Computed values

We ran WC on Ge<sub>3</sub>S<sub>3</sub>SeSn<sub>3</sub>Te<sub>2</sub> in Cm, #8 (remark: doubtful: it includes the strain energy of another functional's geometry) and found that its ΔH<sub>mix</sub> relative to SnGeSTe (R3m) and SnGeSSe (R3m) is 1.598 meV atom⁻¹.